| Formula | Symmetry | Case | Functional | Remark | Result |
|---|---|---|---|---|---|
| W (tungsten) | Im$\bar{3}$m | freestanding (111) thin film (t = 0.46 nm), 5-layer slab | r2SCAN meta-GGA | this method missed its lab check on elements' work functions | work function 3.99 eV |
| wurtzite GaN | P63mc | interstitial N next to interstitial N, charge +2, atom: N with 2 N at 1.29 to 1.37 Å and 1 Ga at 1.93 Å, part of the defect | PBEsol ΔSCF on r²SCAN geometries | such values missed their lab check; less sure, as charge may have moved towards the hole | core-level N 1s binding-energy shift (relative to the perfect crystal) 4.61 eV |
| InGaZnO$_4$ (IGZO) | P2/m | Mn substitutional on Ga ($\mathrm{Mn_{Ga}}$), Ga and Zn ordered in rows, charge +2, spin 1, about Cs symmetry, nucleus: Mn with 5 O at 1.67 to 2.09 Å, part of the defect and with the most spin | PBEsol on HSE06 geometries | not checked against measurements | quadrupole coupling eQVzz/h of ⁵⁵Mn -45.6 MHz |
| InP (indium phosphide) | - | F interstitial ($\mathrm{F_{i}}$), q = -1, n$_{def}$ = 1 × 10²⁰ cm⁻³, no scattering by free carriers | HSE06 (partly with r²SCAN force constants) + T-matrix and Boltzmann transport | the same calculation in r2SCAN missed its lab check on dopants that give free carriers; the defect's scattering is probably a little low | mean phonon-defect scattering rate from the force-constant change alone (0.5 THz) 0.027 ns⁻¹; mean phonon-defect scattering rate from the force-constant change alone (1 THz) 0.63 ns⁻¹; mean phonon-defect scattering rate from the force-constant change alone (1.5 THz) 6.1 ns⁻¹; mean phonon-defect scattering rate from the force-constant change alone (2 THz) 31 ns⁻¹; mean phonon-defect scattering rate from the force-constant change alone (3 THz) 25 ns⁻¹ |
| monoclinic hafnium oxide | P2$_1$/c | N-Sn pair ($\mathrm{N_{i}}$–$\mathrm{Sn_{Hf}}$), charge -3, on the O site with 3 Hf at 2.04 to 2.14 Å, atom: Sn with 6 O at 2.04 to 2.32 Å and 1 N at 2.14 Å, part of the defect | PBEsol ΔSCF on r²SCAN geometries | such values missed their lab check, which had only other elements | core-level Sn 3d binding-energy shift (relative to Sn on Hf's site at charge 0) -0.85 eV |
| Si$_{30}$C$_{10}$O$_{55}$H$_{30}$ supercell representing OSG (SiCOH) with 1 terminal methyl per 3 Si | - | reaction Si-O + H2O → Si-OH + H-O of one molecule with one Si-O bond, one site selected for low final-state energy, d(Si–O) = 1.63 Å, ∠Si–O–Si = 151°, attacked Si with 3 O and 1 C neighbors, leaving O with 2 Si | PBE0-D3(BJ) on r²SCAN+rVV10 geometries | the glass is a bond-switching model | calculated gap of the cell at Γ (before the molecule comes) 8.00 eV; calculated gap of the cell at Γ (with the molecule beside it, before it reacts) 7.61 eV; calculated gap of the cell at Γ (at the transition state) 7.38 eV; calculated gap of the cell at Γ (in the product) 7.93 eV |
| gas-phase reaction Ru(C2H5)Cp(CO)2 + Si(OH)4 → Ru(OSi(OH)3)(C2H5)(CO)2 + CpH | - | second reactant: a molecular model of a silanol, in a model with no Si-H; surface modeled: silica | PBE0-D3(BJ)//ωB97X-D3(BJ) | not checked against measurements; the saddle lies below the separated products; another of the model's groups binds in the highest saddle, which may lie too low; part of the path wasn't followed, so the barrier may be higher | activation enthalpy at 298 K (from separated reactants, singlet path) 107.0 kJ/mol |
| Ge-Ge bond cleavage in GeH$_2$F-GeH$_3$ (a cluster model of germanium) by HF$_2$⁻ in aqueous solution | - | 3 additional explicit H₂O, etchant at 1 mol L⁻¹, associative reaction path | PBE0-D3(BJ)/SMD//B3LYP-D4 | this method missed its lab check; no saddle was found, so a constrained structure stands in for it | Gibbs energy of the first transition state relative to the separated reactants (Ge-F forms, 25 °C) 37.9 kJ/mol |
| amorphous In-Ga-Zn oxide (In:Ga:Zn = 1:1:4) | - | In atom (neighbours O at 2.07, 2.10, 2.12, 2.21, 2.30 and 2.33 Å; nearest metal Zn at 2.97 Å), defect-free, quenched sample 4 | LAK ΔSCF on r²SCAN geometries | not checked against measurements; a learned potential made the glass | core-level In 3d binding-energy shift (relative to its element's mean in the defect-free film) -0.06 eV |
| adsorbate-free Ir(111) | - | reaction Cl* + SiMe3* → SiMe3Cl (ligand's removal by a reducing agent's fragment; following SiMe3Cl → SiMe3* + Cl*; the grafted Si is bonded to one Ir of the surface), in-plane supercell area 1.02 nm² | RPBE//r²SCAN+rVV10 | not checked against measurements | activation barrier 1.14 eV; reverse barrier (from the adsorbed products) 1.07 eV |
| zinc–lead neutral-atom pair in isolation | - | head-on impact, CM-frame energies, lowest electronic state obtained | scalar-relativistic LDA | not checked against measurements | distance of closest approach (at 300 eV) 0.918 Å; distance of closest approach (at 1000 eV) 0.677 Å; distance of closest approach (at 3000 eV) 0.499 Å |
| gas-phase silylation reaction Al(CH$_3$)$_2$Cl + Si$_2$H$_6$ → Al(SiH$_3$)(CH$_3$)$_2$ + SiH$_3$Cl | - | - | r²SCAN-D4//ωB97X-D3(BJ) | not checked against measurements | activation enthalpy at 298 K (from separated reactants, singlet path) 128.8 kJ/mol |